Calculated properties

crystal, space group, functional, calculated lowest direct bandgap [eV]
ZnPb5Se5Te, #143, ωB97X, 5.609